First-principles data

Q: What does HSE06 give for Zr$_2$PbO$_2$ [I4/mmm, tetragonal]?
A: The DOS within ~0.4 eV of E$_F$ is 0.356 states/eV per atom, the c$_{11}$ is 167.9 GPa, the c$_{12}$ is 184.7 GPa, the c$_{13}$ is 78.48 GPa, the c$_{33}$ is 221.4 GPa and the c$_{44}$ is 59.49 GPa.